Computed values

a free-standing (112) film of 8 cation layers cut from tetragonal (P42/nmc) HfO2, indexed on a 3.6 × 3.6 × 5.2 Å cell, at +1.5% biaxial strain, bare by HSE06 on r2SCAN+rVV10 geometries (remark: not checked against measurements; it may have no barrier to the lower form; only metastable; the k-mesh can miss a band edge) => electron affinity (EA) from the bulk conduction band minimum, higher-vacuum-level face 1.60 eV, E_ea relative to the bulk conduction-band edge (face with the lower vacuum energy) 0.76 eV
unsupported (111) nanosheet comprising 5 cationic layers of orthorhombic Pbcn-ZrO₂, indices in the a, b, c = 5.0, 5.6, 5.2 Å setting, adsorbate-free by r2SCAN+rVV10 (remark: not checked against measurements; the Pbcn crystal isn't quite a minimum; it may have no barrier to the lower form; only metastable; the k-mesh can miss a band edge) => depth of the bulk conduction band minimum below the mean vacuum level of the two faces 2.45 eV